Relaxed structures from a DFT study of P on As's site at the As core of the 30° Shockley partial in GaAs (F-43m)

They can include metastable forms and reference structures, such as a clean host or a free molecule. Learned potentials proposed many of the starting structures, and made any amorphous part.

The defect in the dipole's cell (As287Ga288P), relaxed in r2SCAN:
576
Lattice="21.4436 -19.6645 0.9696 20.3312 19.6645 -0.8532 0 0 16.0337" pbc="T T T"
As 12.492 9.4 -0.362
Ga 28.735 10.258 -0.284
As 17.183 6.119 -0.188
As 24.154 6.13 -0.155
Ga 19.503 6.933 -0.155
Ga 26.46 6.952 -0.206
As 19.484 9.391 -0.167
As 26.435 9.406 -0.21
Ga 14.823 10.208 -0.236
Ga 21.802 10.209 -0.16
As 14.852 12.672 -0.207
Ga 17.233 3.661 -0.122
Ga 24.218 3.676 -0.101
As 21.811 12.667 -0.123
Ga 17.182 13.482 -0.135
Ga 24.125 13.491 -0.149
As 24.166 15.947 -0.066
As 17.247 15.941 -0.046
Ga 19.576 16.773 -0.023
As 12.827 -0.455 0.133
Ga 15.111 0.372 0.07
Ga 26.86 -2.86 0.235
Ga 12.883 -2.909 0.301
As 29.296 -6.936 0.401
As 31.643 -3.585 0.395
Ga 10.711 -6.13 0.5
Ga 31.624 -6.069 0.494
P 10.681 -3.774 0.519
As 8.405 -6.969 0.602
Ga 6.146 -2.881 0.73
Ga 33.999 -2.809 0.861
As 6.257 -0.415 0.883
Ga 3.989 0.421 0.987
As 41.197 -0.426 1.101
Ga 38.916 0.414 1.167
As 4.228 2.877 1.215
As 34.164 -0.367 1.288
Ga 6.589 3.678 1.277
As 6.64 6.141 1.375
Ga 34.489 3.75 1.509
As 34.527 6.191 1.54
Ga 8.986 6.923 1.55
Ga 11.327 10.25 1.614
As 11.374 2.763 1.677
As 32.189 2.995 1.678
As 13.671 6.098 1.717
Ga 29.907 7.001 1.672
As 29.892 9.437 1.691
Ga 13.706 3.625 1.791
As 27.62 6.137 1.789
Ga 15.998 6.925 1.8
Ga 22.988 6.937 1.849
As 15.991 9.388 1.78
As 22.959 9.39 1.839
Ga 18.316 10.204 1.834
Ga 25.269 10.205 1.803
As 25.262 12.653 1.84
As 18.434 2.852 1.899
As 25.379 2.857 1.909
Ga 20.741 3.669 1.913
Ga 27.677 3.681 1.85
As 20.677 6.123 1.856
As 18.334 12.664 1.871
Ga 20.655 13.484 1.889
As 23.217 -0.42 2.044
As 30.042 -0.408 1.953
Ga 18.605 0.402 2.036
Ga 25.518 0.402 2.007
As 20.705 15.942 1.975
Ga 23.021 16.778 1.953
As 16.33 -0.429 2.058
Ga 11.613 0.332 2.138
As 18.726 -16.787 2.214
Ga 21.041 -15.957 2.179
As 21.042 -3.687 2.185
Ga 16.404 -2.881 2.192
Ga 23.355 -2.874 2.188
As 21.109 -13.502 2.258
Ga 16.5 -12.669 2.315
Ga 23.432 -12.684 2.266
As 16.505 -10.22 2.336
As 23.453 -10.227 2.293
Ga 18.814 -9.407 2.292
Ga 25.78 -9.417 2.339
As 18.791 -6.954 2.271
As 25.77 -6.958 2.309
Ga 14.168 -6.168 2.338
Ga 21.103 -6.141 2.256
As 14.115 -3.723 2.265
As 28.052 -3.679 2.283
Ga 30.372 -2.821 2.321
Ga 11.885 -9.458 2.433
As 11.882 -7.03 2.437
Ga 28.095 -6.137 2.379
Ga 32.168 0.656 2.383
As 30.45 -10.261 2.482
As 32.792 -6.936 2.534
Ga 9.583 -3.045 2.53
Ga 7.235 -6.197 2.624
As 7.254 -3.762 2.695
Ga 35.132 -6.153 2.755
As 35.188 -3.693 2.846
Ga 37.542 -2.892 2.936
Ga 7.348 0.4 2.942
As 2.804 -0.42 2.958
Ga 0.53 0.421 3.025
As 9.531 -0.649 3.176
As 37.783 -0.438 3.156
Ga 35.501 0.367 3.26
As 7.761 2.829 3.289
As 35.614 2.856 3.467
Ga 10.156 3.574 3.611
As 10.155 6.064 3.589
Ga 33.379 7 3.564
As 12.49 9.399 3.644
Ga 31.084 3.852 3.693
As 31.05 6.266 3.682
Ga 12.484 6.92 3.692
Ga 28.732 10.218 3.721
As 14.942 2.84 3.83
As 28.84 2.864 3.843
As 17.19 6.125 3.819
Ga 26.46 6.946 3.8
As 19.486 9.392 3.84
As 26.428 9.394 3.797
Ga 14.821 10.213 3.772
Ga 21.802 10.208 3.847
As 14.844 12.679 3.804
As 21.912 2.851 3.93
Ga 17.252 3.67 3.882
Ga 24.214 3.669 3.907
As 24.154 6.123 3.852
Ga 19.508 6.937 3.852
As 21.808 12.663 3.883
Ga 17.175 13.485 3.878
Ga 24.121 13.483 3.856
As 24.158 15.936 3.93
Ga 15.194 0.396 4.045
Ga 22.055 0.398 4.04
Ga 28.913 0.382 3.978
As 17.232 15.944 3.976
Ga 19.56 16.775 3.993
As 12.948 -0.464 4.088
As 19.761 -0.418 4.059
As 26.627 -0.421 4.055
As 22.18 -16.783 4.179
Ga 17.575 -15.963 4.234
Ga 24.516 -15.955 4.189
As 17.571 -3.692 4.206
As 24.531 -3.691 4.218
Ga 19.872 -2.871 4.178
As 17.641 -13.505 4.306
As 24.587 -13.498 4.274
Ga 19.952 -12.684 4.269
Ga 26.927 -12.699 4.343
As 19.968 -10.227 4.296
Ga 22.286 -9.413 4.294
As 15.33 -6.967 4.338
As 22.268 -6.957 4.272
Ga 17.631 -6.143 4.278
Ga 24.589 -6.147 4.297
Ga 12.986 -2.92 4.282
Ga 26.849 -2.867 4.253
As 13.044 -10.23 4.435
As 26.954 -10.232 4.358
Ga 15.349 -9.412 4.352
As 29.298 -6.936 4.409
As 31.658 -3.585 4.4
Ga 29.288 -9.413 4.461
Ga 10.74 -6.306 4.473
Ga 31.628 -6.07 4.501
As 10.755 -3.902 4.462
As 8.398 -7.01 4.603
Ga 6.132 -2.89 4.724
Ga 34.037 -2.848 4.856
As 6.165 -0.426 4.903
Ga 32.25 0.651 4.867
Ga 3.924 0.433 4.987
As 41.152 -0.423 5.136
Ga 38.862 0.413 5.213
As 4.227 2.879 5.221
As 34.372 -0.433 5.287
Ga 6.603 3.655 5.295
As 6.644 6.124 5.387
Ga 34.508 3.756 5.488
As 34.534 6.195 5.55
As 32.225 2.976 5.644
Ga 8.989 6.916 5.561
Ga 11.326 10.248 5.622
As 11.426 2.79 5.682
As 13.685 6.121 5.723
Ga 29.903 7.008 5.715
As 29.892 9.442 5.718
As 9.577 -0.643 5.761
Ga 13.738 3.659 5.796
Ga 27.669 3.686 5.83
As 27.615 6.141 5.8
Ga 16.01 6.938 5.807
As 15.997 9.397 5.786
As 22.962 9.392 5.847
Ga 18.322 10.207 5.841
Ga 25.272 10.209 5.811
As 25.269 12.659 5.843
As 30.238 -0.352 5.95
As 18.436 2.856 5.91
As 25.373 2.856 5.919
Ga 20.744 3.67 5.924
As 20.679 6.125 5.864
Ga 22.991 6.939 5.856
As 18.339 12.664 5.877
Ga 20.658 13.483 5.896
Ga 11.772 0.364 6.046
Ga 25.482 0.402 6.046
As 20.711 15.94 5.979
Ga 23.027 16.774 5.955
As 16.319 -0.422 6.079
As 23.193 -0.423 6.072
Ga 18.601 0.405 6.053
As 18.713 -16.788 6.228
Ga 21.031 -15.957 6.192
As 21.037 -3.687 6.2
Ga 16.417 -2.875 6.209
Ga 23.348 -2.875 6.202
As 21.104 -13.501 6.269
Ga 16.504 -12.665 6.324
Ga 23.428 -12.682 6.279
As 23.454 -10.223 6.303
Ga 18.813 -9.405 6.305
Ga 25.783 -9.413 6.349
As 18.79 -6.953 6.288
As 25.778 -6.95 6.317
Ga 14.168 -6.164 6.349
Ga 21.1 -6.141 6.27
As 14.133 -3.716 6.291
As 28.074 -3.66 6.289
Ga 30.4 -2.786 6.32
As 16.505 -10.217 6.351
Ga 28.106 -6.124 6.385
Ga 9.582 -3.02 6.419
As 30.45 -10.267 6.489
Ga 11.888 -9.461 6.469
As 11.885 -7.035 6.478
As 32.788 -6.937 6.545
Ga 7.244 -6.184 6.623
As 7.258 -3.744 6.689
Ga 35.127 -6.153 6.775
As 35.173 -3.692 6.882
Ga 7.509 0.356 6.856
Ga 37.522 -2.88 6.959
As 2.803 -0.426 6.968
Ga 0.537 0.423 7.034
As 37.699 -0.419 7.212
Ga 35.403 0.446 7.347
As 7.814 2.796 7.291
As 35.595 2.905 7.489
Ga 10.189 3.573 7.623
As 10.166 6.064 7.594
Ga 33.376 6.987 7.581
Ga 31.084 3.732 7.682
As 31.069 6.183 7.684
Ga 12.49 6.926 7.7
As 12.494 9.403 7.652
Ga 28.729 10.25 7.728
As 14.936 2.851 7.841
As 28.812 2.886 7.843
As 17.191 6.129 7.828
Ga 26.458 6.949 7.811
As 19.488 9.396 7.849
As 26.431 9.402 7.806
Ga 14.826 10.211 7.78
As 14.853 12.674 7.811
Ga 28.997 0.441 7.915
As 21.912 2.854 7.942
Ga 17.249 3.673 7.893
Ga 24.216 3.675 7.918
As 24.151 6.128 7.863
Ga 19.509 6.939 7.862
Ga 21.805 10.211 7.856
As 21.814 12.668 7.891
Ga 17.183 13.484 7.883
Ga 24.128 13.491 7.861
As 24.171 15.945 7.935
As 26.696 -0.409 8.034
Ga 15.122 0.401 8.047
As 17.249 15.941 7.974
Ga 19.579 16.773 8.001
As 12.848 -0.434 8.116
As 19.738 -0.417 8.084
Ga 22.032 0.4 8.063
As 22.185 -16.783 8.184
Ga 24.52 -15.956 8.197
As 17.565 -3.687 8.23
As 24.538 -3.685 8.226
Ga 19.867 -2.87 8.195
Ga 17.575 -15.957 8.252
As 17.639 -13.5 8.319
As 24.589 -13.499 8.282
Ga 19.952 -12.682 8.282
Ga 26.93 -12.702 8.349
As 19.97 -10.225 8.307
Ga 22.288 -9.411 8.304
As 22.273 -6.954 8.281
Ga 17.622 -6.14 8.292
Ga 24.594 -6.142 8.304
Ga 12.951 -2.887 8.273
Ga 26.859 -2.859 8.254
As 26.955 -10.234 8.364
Ga 15.342 -9.41 8.367
As 15.318 -6.961 8.357
As 29.296 -6.938 8.417
As 31.643 -3.587 8.412
As 13.038 -10.236 8.466
Ga 29.288 -9.414 8.467
Ga 10.713 -6.188 8.465
Ga 31.624 -6.071 8.511
As 10.686 -3.758 8.459
As 8.397 -6.979 8.609
Ga 6.148 -2.87 8.729
Ga 33.998 -2.81 8.88
As 6.275 -0.412 8.868
Ga 3.996 0.415 8.961
As 41.189 -0.428 9.144
Ga 38.91 0.413 9.199
As 4.241 2.869 9.219
As 34.163 -0.368 9.309
Ga 6.618 3.638 9.289
As 6.653 6.114 9.384
Ga 34.489 3.752 9.534
As 34.527 6.193 9.571
Ga 8.993 6.919 9.563
Ga 11.329 10.249 9.631
As 9.438 -0.573 9.713
As 11.415 2.795 9.702
As 32.19 2.997 9.698
As 13.684 6.123 9.733
Ga 29.908 7.012 9.691
As 29.889 9.452 9.711
Ga 13.724 3.66 9.809
As 27.621 6.143 9.808
Ga 16.009 6.939 9.817
As 15.999 9.4 9.798
Ga 25.271 10.213 9.819
As 18.426 2.856 9.921
As 25.38 2.859 9.927
Ga 20.737 3.669 9.933
Ga 27.678 3.686 9.869
As 20.676 6.124 9.874
Ga 22.988 6.939 9.867
As 22.962 9.394 9.856
Ga 18.323 10.212 9.851
As 18.343 12.671 9.889
As 25.269 12.663 9.851
Ga 20.665 13.49 9.906
As 30.044 -0.408 9.97
Ga 25.517 0.405 10.028
As 20.727 15.947 9.993
Ga 23.051 16.781 9.968
As 16.251 -0.413 10.095
As 23.217 -0.419 10.068
Ga 11.608 0.35 10.09
Ga 18.55 0.403 10.066
As 18.726 -16.789 10.234
Ga 21.04 -15.958 10.2
As 21.039 -3.685 10.211
Ga 16.384 -2.866 10.221
Ga 23.353 -2.872 10.21
As 21.109 -13.503 10.277
Ga 16.5 -12.666 10.337
Ga 23.431 -12.685 10.287
As 23.454 -10.227 10.311
Ga 18.813 -9.404 10.314
As 18.79 -6.951 10.296
As 25.771 -6.958 10.324
Ga 21.102 -6.139 10.278
As 14.09 -3.687 10.299
As 28.053 -3.68 10.3
Ga 30.372 -2.822 10.338
As 16.504 -10.216 10.361
Ga 25.781 -9.417 10.354
Ga 14.146 -6.136 10.358
Ga 28.096 -6.138 10.395
Ga 32.168 0.656 10.401
As 30.452 -10.264 10.495
Ga 11.868 -9.399 10.473
As 11.842 -6.953 10.486
Ga 9.532 -2.853 10.473
As 32.793 -6.936 10.551
Ga 7.242 -6.176 10.634
As 7.26 -3.742 10.697
Ga 35.133 -6.153 10.773
As 35.19 -3.694 10.864
Ga 7.579 0.381 10.911
Ga 37.545 -2.894 10.957
As 2.865 -0.418 10.974
Ga 0.573 0.417 11.049
As 37.781 -0.441 11.184
Ga 35.5 0.364 11.282
As 7.793 2.829 11.316
As 35.618 2.851 11.486
Ga 10.164 3.595 11.624
As 10.163 6.081 11.605
Ga 33.372 7.024 11.585
Ga 31.085 3.858 11.71
As 31.049 6.274 11.7
Ga 12.49 6.929 11.711
As 12.495 9.406 11.663
Ga 28.735 10.246 11.737
As 17.185 6.124 11.838
Ga 26.462 6.957 11.817
As 26.431 9.409 11.814
Ga 14.825 10.218 11.79
As 14.849 12.683 11.821
As 14.92 2.85 11.854
As 21.909 2.853 11.948
As 28.842 2.867 11.86
Ga 17.238 3.667 11.905
Ga 24.213 3.672 11.925
As 24.155 6.128 11.87
Ga 19.505 6.937 11.871
As 19.488 9.394 11.858
Ga 21.805 10.212 11.865
As 21.819 12.67 11.9
Ga 17.181 13.488 11.896
Ga 24.134 13.494 11.873
Ga 28.916 0.384 11.994
As 17.244 15.946 11.993
As 24.19 15.95 11.953
Ga 19.577 16.776 12.01
As 19.736 -0.416 12.075
As 26.632 -0.42 12.071
Ga 15.05 0.399 12.082
Ga 22.038 0.4 12.056
As 22.195 -16.785 12.192
Ga 24.532 -15.963 12.199
As 17.55 -3.682 12.233
As 24.534 -3.692 12.235
Ga 19.857 -2.869 12.199
As 12.752 -0.431 12.152
Ga 17.578 -15.965 12.254
As 17.644 -13.506 12.323
As 24.595 -13.504 12.287
Ga 19.955 -12.686 12.288
Ga 26.934 -12.702 12.346
As 19.972 -10.229 12.313
Ga 22.289 -9.414 12.311
As 22.272 -6.958 12.288
Ga 17.619 -6.134 12.295
Ga 24.592 -6.147 12.313
Ga 12.915 -2.876 12.304
Ga 26.852 -2.867 12.269
As 26.957 -10.234 12.367
Ga 15.341 -9.395 12.37
As 15.313 -6.947 12.355
As 29.3 -6.937 12.424
As 31.658 -3.586 12.416
As 13.031 -10.196 12.462
Ga 29.291 -9.414 12.474
Ga 10.678 -6.109 12.501
Ga 31.629 -6.071 12.517
As 10.62 -3.658 12.526
As 8.389 -6.976 12.624
Ga 6.181 -2.889 12.746
Ga 34.036 -2.849 12.873
As 6.357 -0.43 12.884
Ga 32.248 0.653 12.884
Ga 4.068 0.417 12.978
As 41.177 -0.423 13.153
Ga 38.882 0.412 13.229
As 4.249 2.876 13.229
As 34.367 -0.435 13.305
Ga 6.606 3.681 13.3
As 6.648 6.143 13.395
Ga 34.509 3.756 13.5
As 34.536 6.195 13.556
Ga 8.992 6.927 13.576
Ga 11.329 10.251 13.641
As 11.38 2.784 13.703
As 32.225 2.978 13.659
As 13.674 6.11 13.745
Ga 29.904 7.021 13.731
As 29.888 9.459 13.734
Ga 13.702 3.64 13.821
Ga 27.671 3.691 13.846
As 27.618 6.148 13.815
Ga 16 6.93 13.826
As 15.995 9.393 13.804
Ga 25.272 10.214 13.831
As 18.424 2.853 13.929
As 25.375 2.859 13.934
Ga 20.736 3.667 13.942
As 20.676 6.122 13.882
Ga 22.989 6.939 13.873
As 22.962 9.393 13.865
Ga 18.32 10.205 13.858
As 18.344 12.664 13.894
As 25.269 12.665 13.867
Ga 20.665 13.487 13.912
As 30.239 -0.351 13.966
As 20.727 15.945 13.996
Ga 23.049 16.781 13.975
As 16.259 -0.419 14.089
As 23.196 -0.423 14.078
Ga 11.522 0.341 14.145
Ga 18.559 0.4 14.061
Ga 25.484 0.403 14.057
As 18.723 -16.788 14.244
Ga 21.042 -15.961 14.207
As 21.038 -3.688 14.211
Ga 16.372 -2.87 14.23
Ga 23.349 -2.875 14.216
As 21.111 -13.504 14.284
Ga 16.506 -12.663 14.336
Ga 23.435 -12.686 14.292
As 23.458 -10.226 14.318
Ga 18.815 -9.405 14.318
As 18.79 -6.953 14.296
As 25.78 -6.952 14.331
Ga 21.101 -6.141 14.282
As 14.071 -3.691 14.316
As 28.076 -3.66 14.305
Ga 30.402 -2.785 14.336
As 16.506 -10.215 14.359
Ga 25.786 -9.414 14.36
Ga 14.145 -6.138 14.363
Ga 28.108 -6.125 14.401
As 30.452 -10.259 14.507
Ga 11.864 -9.389 14.479
As 11.837 -6.94 14.489
As 32.79 -6.935 14.562
Ga 7.241 -6.172 14.654
As 7.271 -3.736 14.738
Ga 9.565 -2.881 14.658
Ga 35.129 -6.152 14.792
As 35.175 -3.691 14.897
Ga 7.484 0.389 14.94
Ga 37.525 -2.88 14.972
As 2.881 -0.417 14.967
Ga 0.593 0.417 15.035
As 37.702 -0.419 15.22
As 9.63 -0.563 15.334
As 7.755 2.837 15.317
Ga 35.405 0.446 15.358
As 35.598 2.905 15.5
Ga 10.136 3.579 15.629
As 10.155 6.069 15.617
Ga 33.376 6.986 15.578
Ga 31.084 3.732 15.696
As 31.069 6.183 15.695
Ga 12.482 6.921 15.721
Ga 28.996 0.441 15.93
As 14.919 2.825 15.861
As 28.811 2.886 15.857
As 26.696 -0.409 16.047
As 21.914 2.853 15.956
As 19.745 -0.42 16.074
Ga 22.038 0.399 16.065
As 22.196 -16.785 16.199
Ga 24.53 -15.962 16.208
As 17.563 -3.692 16.227
As 24.541 -3.686 16.239
Ga 19.865 -2.873 16.202
Ga 17.579 -15.957 16.264
As 17.641 -13.5 16.33
As 24.594 -13.503 16.296
Ga 19.955 -12.683 16.294
As 19.972 -10.226 16.319
Ga 22.29 -9.412 16.317
As 22.274 -6.955 16.294
Ga 17.622 -6.144 16.298
Ga 24.596 -6.144 16.319
Ga 26.929 -12.693 16.36
As 13.039 -10.236 16.445
As 26.955 -10.228 16.38
Ga 15.344 -9.412 16.372
As 15.318 -6.964 16.353
Ga 29.288 -9.411 16.485
